compound	symmetry	method	calculated band gap with spin-orbit coupling [eV]	density [g/cm³]	energy above competing phases [meV/atom]
YAg₁₆Ga₁₅Te₈S₂₄	P1, #1	r2SCANh	1.95	5.07	46